DFT results

- near-interface O vacancy at SiO2 on fully relaxed Si0.25Ge0.75(001), 0.1 Å into the Si0.25Ge0.75 from interface 1, total charge 0, reaction: Si-Si + HF → Si-F + H-Si: r2SCAN+rVV10 (remark: one path at one site in one model; an end point may not be fully relaxed; the path dips below its start; not checked against measurements) forward barrier 1.73 eV
- an O vacancy near the interface of SiO2 on the polar faces of GaN, 3.0 Å into the amorphous SiO2 from interface 1, the Ga face, (0001), of GaN against SiO2, total charge 0, reaction: among the atoms of Si-Si + a free H atom, a step that breaks Ga-O and forms Si-H: r2SCAN+rVV10 (remark: one path at one site in one model; a more direct path may be much lower; the start was held apart, and is no minimum; a doubtful saddle; no saddle lies above both ends; not checked against measurements) forward barrier 0.00 eV